crystal  space group  case  theory  remark  surface formation energy [J m-2]
cubic CoTiLiGe  F-43m  (111) facet, spin-paired calculation  GGA-PBEsol  may be polar  1.87
orthorhombic Al2ZnGeN4  Pmn21  (120) facet  r2SCAN+rVV10  -  2.34